Relaxed structures from a DFT study of Ni at the coincidence interface of Rh(111) with two sheets of graphene

They can include metastable forms and reference structures, such as a clean host or a free molecule. Learned potentials proposed many of the starting structures, and made any amorphous part.

A periodic cell (NiRh107, net moment 2.1 μB), relaxed in r2SCAN+rVV10:
108
Lattice="11.362 0 0 0 11.362 0 0 0 11.362" pbc="T T T"
Rh 3.792 0 0
Ni 7.573 0 -0.001
Rh 11.357 0 0
Rh 1.893 1.893 0
Rh 5.694 1.88 0
Rh 9.454 1.88 0
Rh 3.792 3.783 0
Rh 7.574 3.782 0
Rh 11.357 3.783 0
Rh 1.893 5.681 0
Rh 5.681 5.681 0
Rh 9.468 5.681 0
Rh 3.791 7.579 0
Rh 7.574 7.579 0
Rh 11.357 7.579 0
Rh 1.893 9.468 0
Rh 5.694 9.482 0
Rh 9.454 9.481 0
Rh 1.893 0 1.893
Rh 5.694 0 1.88
Rh 9.454 0 1.88
Rh 3.79 1.892 1.893
Rh 7.574 1.88 1.88
Rh 11.359 1.893 1.893
Rh 1.893 3.788 1.894
Rh 5.681 3.785 1.893
Rh 9.467 3.785 1.893
Rh 0 5.681 1.894
Rh 3.787 5.681 1.894
Rh 7.574 5.681 1.893
Rh 1.893 7.574 1.894
Rh 5.681 7.577 1.893
Rh 9.467 7.577 1.893
Rh 3.789 9.469 1.893
Rh 7.575 9.481 1.88
Rh 11.359 9.469 1.893
Rh 3.791 0 3.783
Rh 7.574 0 3.783
Rh 11.357 0 3.783
Rh 1.893 1.893 3.788
Rh 5.681 1.892 3.785
Rh 9.467 1.893 3.785
Rh 3.788 3.786 3.787
Rh 7.574 3.783 3.783
Rh 11.36 3.786 3.787
Rh 1.893 5.681 3.788
Rh 5.681 5.681 3.788
Rh 9.468 5.681 3.788
Rh 3.788 7.576 3.787
Rh 7.574 7.579 3.783
Rh 11.36 7.575 3.787
Rh 1.893 9.468 3.788
Rh 5.681 9.469 3.785
Rh 9.467 9.469 3.785
Rh 1.893 0 5.681
Rh 5.681 0 5.681
Rh 9.468 0 5.681
Rh 0 1.893 5.681
Rh 3.787 1.893 5.681
Rh 7.574 1.893 5.681
Rh 1.893 3.787 5.681
Rh 5.681 3.788 5.681
Rh 9.468 3.787 5.681
Rh 0 5.681 5.681
Rh 3.787 5.681 5.681
Rh 7.574 5.681 5.681
Rh 1.893 7.574 5.681
Rh 5.681 7.574 5.681
Rh 9.468 7.574 5.681
Rh 0 9.468 5.681
Rh 3.786 9.468 5.681
Rh 7.574 9.468 5.681
Rh 3.792 0 7.579
Rh 7.574 0 7.58
Rh 11.357 0 7.579
Rh 1.893 1.893 7.574
Rh 5.681 1.892 7.577
Rh 9.467 1.892 7.577
Rh 3.788 3.786 7.576
Rh 7.574 3.783 7.579
Rh 11.36 3.786 7.576
Rh 1.893 5.681 7.574
Rh 5.68 5.681 7.574
Rh 9.468 5.681 7.574
Rh 3.788 7.576 7.576
Rh 7.574 7.579 7.579
Rh 11.36 7.575 7.576
Rh 1.893 9.468 7.574
Rh 5.682 9.469 7.577
Rh 9.467 9.469 7.577
Rh 1.893 0 9.469
Rh 5.694 -0.001 9.482
Rh 9.454 0 9.482
Rh 3.789 1.893 9.469
Rh 7.574 1.88 9.482
Rh 11.359 1.892 9.469
Rh 1.893 3.788 9.468
Rh 5.681 3.785 9.469
Rh 9.467 3.784 9.469
Rh 0 5.681 9.468
Rh 3.786 5.681 9.468
Rh 7.574 5.681 9.469
Rh 1.893 7.574 9.468
Rh 5.681 7.577 9.469
Rh 9.467 7.577 9.469
Rh 3.789 9.469 9.469
Rh 7.574 9.482 9.482
Rh 11.359 9.469 9.469

A periodic cell (NiRh108), relaxed in r2SCAN+rVV10:
109
Lattice="11.362 0 0 0 11.362 0 0 0 11.362" pbc="T T T"
Rh 0.014 0.015 0.014
Rh 3.771 0.017 0.013
Rh 0.013 3.773 0.013
Rh 3.77 3.772 0.014
Rh 7.573 7.576 0.001
Ni 1.892 1.894 1.892
Rh 4.107 1.894 1.893
Rh 7.574 1.894 1.892
Rh 11.039 1.894 1.892
Rh 5.714 3.834 1.892
Rh 9.433 3.833 1.892
Rh 1.892 4.109 1.892
Rh 3.831 5.715 1.891
Rh 7.574 5.687 1.892
Rh 11.316 5.717 1.893
Rh 1.892 7.576 1.892
Rh 5.684 7.575 1.892
Rh 9.462 7.576 1.892
Rh 3.831 9.434 1.891
Rh 11.316 9.436 1.893
Rh 7.573 9.463 1.893
Rh 1.893 11.041 1.893
Rh 5.713 11.317 1.892
Rh 9.432 11.316 1.892
Rh 0.015 0.016 3.77
Rh 3.771 0.016 3.772
Rh 5.714 1.894 3.831
Rh 9.433 1.894 3.831
Rh 0.014 3.772 3.771
Rh 3.771 3.774 3.771
Rh 7.573 3.801 3.799
Rh 1.892 5.715 3.83
Rh 5.689 5.69 3.795
Rh 9.458 5.69 3.796
Rh 3.799 7.575 3.799
Rh 7.574 7.575 3.783
Rh 11.348 7.575 3.799
Rh 1.891 9.434 3.831
Rh 5.688 9.459 3.794
Rh 9.458 9.46 3.796
Rh 7.574 11.349 3.799
Rh 1.893 1.895 4.108
Rh 3.831 1.893 5.713
Rh 7.574 1.894 5.685
Rh 11.315 1.895 5.714
Rh 1.893 3.833 5.714
Rh 5.688 3.797 5.688
Rh 9.458 3.797 5.689
Rh 3.795 5.691 5.689
Rh 7.573 5.686 5.683
Rh 11.351 5.691 5.689
Rh 1.892 7.575 5.685
Rh 5.684 7.574 5.683
Rh 9.463 7.576 5.683
Rh 3.794 9.459 5.689
Rh 7.573 9.465 5.683
Rh 11.351 9.46 5.688
Rh 1.892 11.317 5.713
Rh 5.689 11.354 5.688
Rh 9.458 11.354 5.689
Rh 7.573 0.002 7.573
Rh 1.892 1.894 7.574
Rh 5.685 1.895 7.573
Rh 9.462 1.894 7.573
Rh 3.799 3.801 7.573
Rh 7.574 3.787 7.573
Rh 11.347 3.802 7.573
Rh 1.892 5.687 7.573
Rh 5.683 5.685 7.573
Rh 9.463 5.685 7.574
Rh 0.001 7.576 7.573
Rh 3.784 7.574 7.573
Rh 7.573 7.575 7.573
Rh 1.892 9.464 7.573
Rh 5.683 9.465 7.573
Rh 9.464 9.465 7.573
Rh 3.799 11.349 7.574
Rh 11.347 11.35 7.573
Rh 3.831 1.894 9.432
Rh 11.315 1.895 9.433
Rh 1.892 3.833 9.434
Rh 1.892 11.317 9.432
Rh 7.573 1.894 9.461
Rh 5.689 3.797 9.457
Rh 9.458 3.797 9.458
Rh 3.795 5.69 9.458
Rh 7.573 5.686 9.463
Rh 11.352 5.691 9.457
Rh 1.892 7.576 9.461
Rh 5.684 7.575 9.463
Rh 9.463 7.576 9.463
Rh 3.796 9.46 9.457
Rh 7.573 9.465 9.464
Rh 11.352 9.46 9.457
Rh 5.689 11.354 9.458
Rh 9.458 11.354 9.458
Rh 1.892 1.894 11.039
Rh 5.713 1.894 11.316
Rh 9.433 1.895 11.315
Rh 7.573 3.801 11.347
Rh 1.893 5.716 11.316
Rh 3.799 7.575 11.347
Rh 11.348 7.575 11.348
Rh 1.893 9.435 11.316
Rh 7.573 11.35 11.347
Rh 5.689 5.69 11.351
Rh 9.458 5.691 11.352
Rh 5.688 9.46 11.351
Rh 9.458 9.46 11.352

A periodic cell (C64NiRh90, net moment 6.1 μB), relaxed in r2SCAN+rVV10 with the first 45 atoms held:
155
Lattice="9.3746 2.3196 0 -6.6962 6.9589 0 0 0 22.1977" pbc="T T T"
C -3.356 3.497 15.655
C 5.347 3.485 15.655
C 4 3.873 15.656
C 6.356 4.457 15.656
C 3.663 5.233 15.655
C 4.673 6.205 15.656
C 5.68 2.144 15.91
C 3.005 2.914 15.913
C 7.684 4.075 15.913
C -2.361 4.456 15.91
C 2.336 5.615 15.91
C 4.34 7.546 15.913
C 4.676 1.186 16.094
C 3.344 1.572 16.113
C 7.012 1.767 16.105
C -0.698 2.72 16.113
C 8.012 2.727 16.094
C 1.674 3.304 16.094
C -1.03 4.066 16.094
C 1.343 4.65 16.105
C -2.7 5.798 16.105
C -4.032 6.185 16.094
C 2.008 6.963 16.094
C 3.008 7.923 16.113
C 2.346 0.584 16.37
C 0.992 0.979 16.419
C 0.657 2.349 16.37
C 9.347 2.323 16.37
C -0.012 5.023 16.354
C -0.347 6.391 16.391
C -1.7 6.785 16.354
C 0.67 7.366 16.354
Rh 0.968 2.531 18.628
Rh 9.034 2.502 18.628
Rh -0.329 4.842 18.623
Rh -4.348 7.182 18.628
Rh -1.699 7.15 18.623
Rh 0.985 7.182 18.623
Rh -1.703 2.513 18.7
Rh 3.668 2.546 18.7
Rh 6.334 2.536 18.697
Rh -3.027 4.827 18.697
Rh 5.01 4.845 18.724
Rh 2.348 4.853 18.697
Rh 3.69 7.157 18.7
Rh 0.992 0.978 0.811
Rh 3.676 0.977 0.806
Rh -3.028 3.299 0.806
Rh -0.35 3.304 0.806
Rh 2.332 3.299 0.808
Rh 5.011 3.299 0.806
Rh 7.687 3.299 0.809
Rh -4.366 5.615 0.811
Rh -1.688 5.618 0.8
Rh 0.991 5.617 0.8
Rh 3.669 5.615 0.806
Rh -0.347 7.937 0.8
Rh 2.327 7.933 0.808
Rh -1.687 2.523 3.002
Rh 0.991 2.524 3.004
Rh 3.666 2.526 3.003
Rh 6.35 2.523 2.998
Rh 9.029 2.528 3.009
Rh -3.027 4.848 2.998
Rh -0.35 4.844 3.001
Rh 2.326 4.844 2.998
Rh 5.009 4.845 2.997
Rh -4.365 7.165 3.009
Rh -1.688 7.167 2.997
Rh 0.992 7.165 2.998
Rh 3.668 7.166 3.008
Rh -0.35 1.75 5.195
Rh 2.329 1.755 5.2
Rh 5.007 1.753 5.198
Rh -1.689 4.072 5.197
Rh 0.99 4.074 5.196
Rh 3.669 4.075 5.199
Rh 6.346 4.072 5.199
Rh -5.706 6.391 5.204
Rh -3.029 6.393 5.192
Rh -0.349 6.392 5.196
Rh 2.333 6.393 5.193
Rh 5.01 6.391 5.199
Rh 0.988 8.709 5.197
Rh 0.989 0.981 7.365
Rh 3.669 0.976 7.364
Rh -3.027 3.301 7.369
Rh -0.35 3.31 7.368
Rh 2.327 3.299 7.365
Rh 5.008 3.302 7.37
Rh 7.689 3.303 7.366
Rh -4.366 5.618 7.37
Rh -1.68 5.613 7.369
Rh 0.981 5.611 7.37
Rh 3.666 5.619 7.37
Rh -0.348 7.938 7.366
Rh 2.327 7.937 7.367
Rh -1.683 2.548 9.516
Rh 0.971 2.539 9.511
Rh 3.668 2.519 9.521
Rh 6.359 2.522 9.518
Rh 9.025 2.522 9.518
Ni -0.355 4.846 9.476
Rh 2.3 4.832 9.514
Rh 5.005 4.847 9.537
Rh -3.01 4.857 9.514
Rh 0.981 7.14 9.508
Rh -4.364 7.174 9.518
Rh -1.671 7.152 9.507
Rh 3.666 7.161 9.524
C -3.347 3.488 12.533
C 5.355 3.482 12.537
C 5.02 4.838 12.466
C 3.677 5.227 12.532
C -1.675 1.745 12.623
C 4.35 2.516 12.611
C 3.01 2.905 12.618
C -2.008 3.1 12.607
C 6.694 3.096 12.614
C 2.674 4.261 12.603
C -3.682 4.84 12.608
C -5.024 5.227 12.619
C 3.343 6.58 12.606
C -0.003 0.006 12.712
C 2.342 0.585 12.709
C 4.685 1.166 12.738
C -0.338 1.36 12.699
C 7.027 1.746 12.74
C 2.007 1.939 12.696
C 0.668 2.327 12.706
C 0.333 3.68 12.742
C -1.006 4.066 12.733
C 1.338 4.647 12.727
C -2.679 5.804 12.734
C -5.359 6.578 12.697
C 2.006 6.965 12.732
C -3.015 7.157 12.747
C 1.67 8.318 12.749
C -1.341 5.417 12.794
C 1.003 5.999 12.789
C -0.337 6.385 12.845
C -0.673 7.738 12.797
Rh -0.339 1.75 20.843
Rh 2.324 1.746 20.844
Rh 5.011 1.739 20.834
Rh -1.676 4.081 20.834
Rh 0.986 4.06 20.824
Rh 3.661 4.064 20.843
Rh 6.36 4.067 20.843
Rh -5.707 6.401 20.846
Rh -3.035 6.402 20.824
Rh -0.348 6.392 20.825
Rh 2.318 6.397 20.832
Rh 5.007 6.404 20.844
Rh 1.005 8.713 20.825

A periodic cell (C64NiRh90, net moment 6.2 μB), relaxed in r2SCAN+rVV10 with the first 45 atoms held:
155
Lattice="9.3746 2.3196 0 -6.6962 6.9589 0 0 0 22.1977" pbc="T T T"
C -3.356 3.497 15.655
C 5.347 3.485 15.655
C 4 3.873 15.656
C 6.356 4.457 15.656
C 3.663 5.233 15.655
C 4.673 6.205 15.656
C 5.68 2.144 15.91
C 3.005 2.914 15.913
C 7.684 4.075 15.913
C -2.361 4.456 15.91
C 2.336 5.615 15.91
C 4.34 7.546 15.913
C 4.676 1.186 16.094
C 3.344 1.572 16.113
C 7.012 1.767 16.105
C -0.698 2.72 16.113
C 8.012 2.727 16.094
C 1.674 3.304 16.094
C -1.03 4.066 16.094
C 1.343 4.65 16.105
C -2.7 5.798 16.105
C -4.032 6.185 16.094
C 2.008 6.963 16.094
C 3.008 7.923 16.113
C 2.346 0.584 16.37
C 0.992 0.979 16.419
C 0.657 2.349 16.37
C 9.347 2.323 16.37
C -0.012 5.023 16.354
C -0.347 6.391 16.391
C -1.7 6.785 16.354
C 0.67 7.366 16.354
Rh 0.968 2.531 18.628
Rh 9.034 2.502 18.628
Rh -0.329 4.842 18.623
Rh -4.348 7.182 18.628
Rh -1.699 7.15 18.623
Rh 0.985 7.182 18.623
Rh -1.703 2.513 18.7
Rh 3.668 2.546 18.7
Rh 6.334 2.536 18.697
Rh -3.027 4.827 18.697
Rh 5.01 4.845 18.724
Rh 2.348 4.853 18.697
Rh 3.69 7.157 18.7
Rh 0.992 0.979 0.81
Rh 3.677 0.978 0.805
Rh -3.029 3.299 0.808
Rh -0.35 3.304 0.806
Rh 2.332 3.3 0.809
Rh 5.011 3.3 0.806
Rh 7.687 3.298 0.809
Rh -4.364 5.616 0.811
Rh -1.687 5.618 0.8
Rh 0.991 5.617 0.8
Rh 3.67 5.616 0.808
Rh -0.347 7.937 0.8
Rh 2.328 7.933 0.806
Rh -1.686 2.522 3.002
Rh 0.99 2.524 3.008
Rh 3.666 2.525 3.002
Rh 6.351 2.523 2.999
Rh 9.028 2.526 3.003
Rh -3.023 4.847 3.004
Rh -0.349 4.844 2.997
Rh 2.326 4.845 2.998
Rh 5.006 4.844 3.002
Rh -4.366 7.167 3.004
Rh -1.688 7.167 2.998
Rh 0.993 7.165 2.998
Rh 3.671 7.17 3.008
Rh -0.35 1.753 5.199
Rh 2.331 1.755 5.199
Rh 5.008 1.755 5.198
Rh -1.692 4.074 5.192
Rh 0.99 4.075 5.196
Rh 3.672 4.076 5.194
Rh 6.347 4.073 5.199
Rh -5.704 6.388 5.195
Rh -3.026 6.393 5.198
Rh -0.349 6.392 5.197
Rh 2.33 6.391 5.198
Rh 5.009 6.392 5.204
Rh 0.99 8.711 5.197
Rh 0.99 0.992 7.365
Rh 3.666 0.98 7.364
Rh -3.027 3.299 7.373
Rh -0.338 3.294 7.366
Rh 2.321 3.292 7.369
Rh 5.005 3.303 7.37
Rh 7.689 3.304 7.365
Rh -4.369 5.621 7.371
Rh -1.689 5.614 7.367
Rh 0.993 5.616 7.366
Rh 3.668 5.617 7.373
Rh -0.349 7.941 7.367
Rh 2.333 7.942 7.364
Rh -1.665 2.529 9.517
Ni 0.984 2.524 9.478
Rh 3.649 2.517 9.516
Rh 6.353 2.525 9.519
Rh 9.034 2.542 9.51
Rh -0.339 4.831 9.508
Rh 2.313 4.819 9.516
Rh 5.009 4.84 9.539
Rh -3.026 4.858 9.522
Rh -4.38 7.187 9.513
Rh -1.685 7.164 9.512
Rh 0.995 7.161 9.512
Rh 3.661 7.167 9.524
C -3.35 3.492 12.533
C 5.352 3.486 12.534
C 5.017 4.843 12.464
C 3.674 5.231 12.528
C -1.678 1.75 12.624
C 4.347 2.52 12.608
C 3.007 2.909 12.617
C -2.011 3.105 12.612
C 6.691 3.1 12.611
C 2.67 4.265 12.603
C -3.685 4.844 12.606
C -5.027 5.231 12.616
C 3.34 6.585 12.603
C -0.006 0.01 12.712
C 2.339 0.59 12.709
C 4.682 1.17 12.738
C -0.34 1.364 12.704
C 7.024 1.75 12.74
C 2.004 1.944 12.702
C 0.665 2.331 12.722
C -1.009 4.07 12.738
C 1.335 4.651 12.733
C -2.682 5.808 12.736
C -5.362 6.582 12.696
C 2.003 6.97 12.732
C -3.018 7.161 12.747
C 1.667 8.322 12.748
C 0.331 3.684 12.752
C -1.344 5.422 12.798
C 1 6.003 12.794
C -0.676 7.743 12.8
C -0.34 6.389 12.852
Rh -0.339 1.75 20.844
Rh 2.324 1.746 20.844
Rh 5.011 1.739 20.834
Rh -1.676 4.081 20.833
Rh 0.987 4.06 20.825
Rh 3.661 4.064 20.842
Rh 6.361 4.068 20.844
Rh -5.707 6.401 20.843
Rh -3.035 6.402 20.825
Rh -0.348 6.392 20.825
Rh 2.318 6.397 20.835
Rh 5.007 6.404 20.845
Rh 1.005 8.713 20.825

A periodic cell (C64NiRh90, net moment 6.1 μB), relaxed in r2SCAN+rVV10 with the first 45 atoms held:
155
Lattice="9.3746 2.3196 0 -6.6962 6.9589 0 0 0 22.1977" pbc="T T T"
C -3.356 3.497 15.655
C 5.347 3.485 15.655
C 4 3.873 15.656
C 6.356 4.457 15.656
C 3.663 5.233 15.655
C 4.673 6.205 15.656
C 5.68 2.144 15.91
C 3.005 2.914 15.913
C 7.684 4.075 15.913
C -2.361 4.456 15.91
C 2.336 5.615 15.91
C 4.34 7.546 15.913
C 4.676 1.186 16.094
C 3.344 1.572 16.113
C 7.012 1.767 16.105
C -0.698 2.72 16.113
C 8.012 2.727 16.094
C 1.674 3.304 16.094
C -1.03 4.066 16.094
C 1.343 4.65 16.105
C -2.7 5.798 16.105
C -4.032 6.185 16.094
C 2.008 6.963 16.094
C 3.008 7.923 16.113
C 2.346 0.584 16.37
C 0.992 0.979 16.419
C 0.657 2.349 16.37
C 9.347 2.323 16.37
C -0.012 5.023 16.354
C -0.347 6.391 16.391
C -1.7 6.785 16.354
C 0.67 7.366 16.354
Rh 0.968 2.531 18.628
Rh 9.034 2.502 18.628
Rh -0.329 4.842 18.623
Rh -4.348 7.182 18.628
Rh -1.699 7.15 18.623
Rh 0.985 7.182 18.623
Rh -1.703 2.513 18.7
Rh 3.668 2.546 18.7
Rh 6.334 2.536 18.697
Rh -3.027 4.827 18.697
Rh 5.01 4.845 18.724
Rh 2.348 4.853 18.697
Rh 3.69 7.157 18.7
Rh 0.992 0.979 0.809
Rh 3.677 0.977 0.808
Rh -3.029 3.3 0.806
Rh -0.35 3.304 0.805
Rh 2.332 3.299 0.808
Rh 5.011 3.3 0.805
Rh 7.686 3.299 0.809
Rh -4.365 5.617 0.811
Rh -1.688 5.618 0.802
Rh 0.991 5.617 0.8
Rh 3.67 5.616 0.806
Rh -0.347 7.937 0.8
Rh 2.327 7.932 0.805
Rh -1.687 2.523 3.003
Rh 0.988 2.524 3.003
Rh 3.667 2.526 3.002
Rh 6.35 2.523 2.999
Rh 9.027 2.526 3.004
Rh -3.03 4.848 3.004
Rh -0.351 4.843 2.997
Rh 2.326 4.845 3.002
Rh 5.008 4.845 2.996
Rh -4.368 7.17 3.009
Rh -1.687 7.166 3.003
Rh 0.992 7.165 2.997
Rh 3.669 7.169 3.002
Rh -0.351 1.753 5.199
Rh 2.329 1.752 5.194
Rh 5.006 1.756 5.199
Rh -1.689 4.073 5.198
Rh 0.989 4.075 5.195
Rh 3.669 4.075 5.198
Rh 6.344 4.074 5.199
Rh -5.707 6.39 5.199
Rh -3.028 6.393 5.201
Rh -0.354 6.395 5.191
Rh 2.329 6.392 5.197
Rh 5.011 6.393 5.194
Rh 0.987 8.71 5.197
Rh 0.992 0.983 7.361
Rh 3.666 0.983 7.368
Rh -3.034 3.301 7.37
Rh -0.348 3.302 7.362
Rh 2.328 3.31 7.369
Rh 5.004 3.302 7.37
Rh 7.685 3.301 7.366
Rh -4.371 5.618 7.37
Rh -1.689 5.619 7.369
Rh 1 5.614 7.368
Rh 3.659 5.612 7.373
Rh -0.349 7.937 7.367
Rh 2.329 7.937 7.363
Rh -1.69 2.531 9.521
Rh 0.986 2.543 9.509
Rh 3.653 2.541 9.518
Rh 6.354 2.52 9.519
Rh 9.031 2.523 9.514
Rh -0.335 4.849 9.508
Ni 2.319 4.84 9.478
Rh 4.986 4.839 9.531
Rh -3.03 4.851 9.52
Rh 1.005 7.144 9.508
Rh 3.656 7.148 9.518
Rh -4.374 7.173 9.518
Rh -1.683 7.172 9.515
C 5.322 3.49 12.536
C 4.987 4.846 12.47
C 3.644 5.234 12.541
C 5.995 5.815 12.536
C 4.317 2.524 12.613
C 2.977 2.913 12.629
C -2.041 3.108 12.609
C 6.661 3.103 12.606
C 7.667 4.073 12.618
C 2.641 4.269 12.625
C -3.715 4.848 12.61
C 3.31 6.588 12.604
C 4.317 7.554 12.616
C 2.309 0.593 12.711
C 4.652 1.173 12.737
C -0.371 1.368 12.696
C 6.994 1.754 12.731
C 1.974 1.947 12.702
C 0.635 2.335 12.714
C 9.339 2.334 12.704
C -1.039 4.074 12.738
C 1.306 4.655 12.744
C -2.713 5.811 12.739
C -5.392 6.585 12.693
C 1.973 6.973 12.726
C -3.048 7.165 12.749
C 1.637 8.326 12.738
C 0.301 3.688 12.751
C -1.374 5.425 12.8
C 0.97 6.007 12.793
C -0.37 6.393 12.848
C -0.706 7.746 12.794
Rh -0.34 1.75 20.844
Rh 2.324 1.746 20.843
Rh 5.01 1.738 20.834
Rh -1.677 4.081 20.834
Rh 0.986 4.06 20.824
Rh 3.66 4.064 20.843
Rh 6.36 4.067 20.843
Rh -5.707 6.401 20.845
Rh -3.035 6.402 20.826
Rh -0.348 6.392 20.824
Rh 2.318 6.397 20.834
Rh 5.007 6.404 20.841
Rh 1.005 8.713 20.825

A periodic cell (C64NiRh90, net moment 6.1 μB), relaxed in r2SCAN+rVV10 with the first 45 atoms held:
155
Lattice="9.3746 2.3196 0 -6.6962 6.9589 0 0 0 22.1977" pbc="T T T"
C -3.356 3.497 15.655
C 5.347 3.485 15.655
C 4 3.873 15.656
C 6.356 4.457 15.656
C 3.663 5.233 15.655
C 4.673 6.205 15.656
C 5.68 2.144 15.91
C 3.005 2.914 15.913
C 7.684 4.075 15.913
C -2.361 4.456 15.91
C 2.336 5.615 15.91
C 4.34 7.546 15.913
C 4.676 1.186 16.094
C 3.344 1.572 16.113
C 7.012 1.767 16.105
C -0.698 2.72 16.113
C 8.012 2.727 16.094
C 1.674 3.304 16.094
C -1.03 4.066 16.094
C 1.343 4.65 16.105
C -2.7 5.798 16.105
C -4.032 6.185 16.094
C 2.008 6.963 16.094
C 3.008 7.923 16.113
C 2.346 0.584 16.37
C 0.992 0.979 16.419
C 0.657 2.349 16.37
C 9.347 2.323 16.37
C -0.012 5.023 16.354
C -0.347 6.391 16.391
C -1.7 6.785 16.354
C 0.67 7.366 16.354
Rh 0.968 2.531 18.628
Rh 9.034 2.502 18.628
Rh -0.329 4.842 18.623
Rh -4.348 7.182 18.628
Rh -1.699 7.15 18.623
Rh 0.985 7.182 18.623
Rh -1.703 2.513 18.7
Rh 3.668 2.546 18.7
Rh 6.334 2.536 18.697
Rh -3.027 4.827 18.697
Rh 5.01 4.845 18.724
Rh 2.348 4.853 18.697
Rh 3.69 7.157 18.7
Rh 0.992 0.978 0.809
Rh 3.677 0.977 0.806
Rh -3.028 3.3 0.808
Rh -0.35 3.304 0.808
Rh 2.332 3.299 0.808
Rh 5.011 3.3 0.806
Rh 7.686 3.299 0.809
Rh -4.364 5.616 0.808
Rh -1.687 5.618 0.802
Rh 0.991 5.617 0.8
Rh 3.67 5.615 0.805
Rh -0.347 7.937 0.8
Rh 2.327 7.932 0.806
Rh -1.689 2.521 3.008
Rh 0.989 2.522 3.003
Rh 3.666 2.525 3.006
Rh 6.351 2.522 2.997
Rh 9.029 2.525 3.004
Rh -0.347 4.842 3.002
Rh 2.327 4.844 2.997
Rh 5.008 4.846 2.996
Rh -3.025 4.852 3.003
Rh -4.368 7.167 3.003
Rh -1.687 7.167 2.998
Rh 0.993 7.164 2.998
Rh 3.671 7.167 3.003
Rh -0.349 1.753 5.199
Rh 2.33 1.754 5.198
Rh 5.009 1.754 5.197
Rh -1.69 4.073 5.202
Rh 0.986 4.076 5.191
Rh 3.669 4.074 5.198
Rh 6.349 4.074 5.193
Rh -5.704 6.391 5.199
Rh -3.026 6.388 5.191
Rh -0.35 6.393 5.198
Rh 2.33 6.391 5.198
Rh 5.008 6.389 5.199
Rh 0.989 8.711 5.197
Rh 0.992 0.982 7.36
Rh 3.667 0.991 7.366
Rh -3.031 3.297 7.374
Rh -0.347 3.299 7.366
Rh 2.341 3.293 7.368
Rh 4.999 3.294 7.371
Rh 7.683 3.302 7.365
Rh -4.365 5.621 7.366
Rh -1.691 5.62 7.37
Rh 0.993 5.614 7.367
Rh 3.671 5.614 7.37
Rh -0.352 7.94 7.366
Rh 2.33 7.938 7.364
Rh -1.684 2.521 9.523
Rh 1.003 2.525 9.511
Ni 3.667 2.521 9.481
Rh 6.337 2.516 9.512
Rh 9.028 2.523 9.515
Rh -0.351 4.849 9.515
Rh 2.338 4.822 9.515
Rh 5 4.826 9.532
Rh -3.034 4.856 9.521
Rh -4.363 7.191 9.51
Rh -1.699 7.186 9.509
Rh 0.99 7.156 9.512
Rh 3.668 7.166 9.521
C -3.358 3.502 12.532
C 5.343 3.495 12.54
C 5.008 4.852 12.467
C 3.666 5.241 12.532
C -1.687 1.759 12.62
C 4.338 2.53 12.624
C 2.999 2.919 12.633
C -2.02 3.114 12.609
C 6.682 3.109 12.612
C 2.662 4.274 12.612
C -3.693 4.854 12.603
C -5.036 5.241 12.612
C 3.331 6.594 12.602
C -0.015 0.02 12.705
C 2.331 0.599 12.704
C 4.673 1.18 12.74
C -0.349 1.374 12.695
C 7.015 1.76 12.739
C 1.996 1.954 12.698
C 0.656 2.341 12.709
C -1.018 4.08 12.737
C 1.326 4.661 12.738
C -2.691 5.817 12.733
C -5.371 6.591 12.689
C 1.995 6.979 12.732
C -3.026 7.171 12.744
C 1.659 8.332 12.745
C 0.322 3.694 12.75
C -1.353 5.431 12.797
C 0.991 6.013 12.796
C -0.684 7.752 12.799
C -0.348 6.399 12.85
Rh -0.339 1.75 20.844
Rh 2.324 1.746 20.844
Rh 5.011 1.738 20.834
Rh -1.676 4.08 20.836
Rh 0.986 4.06 20.823
Rh 3.661 4.063 20.843
Rh 6.361 4.067 20.842
Rh -5.707 6.401 20.844
Rh -3.035 6.402 20.823
Rh -0.348 6.392 20.825
Rh 2.318 6.397 20.834
Rh 5.008 6.404 20.843
Rh 1.005 8.713 20.825
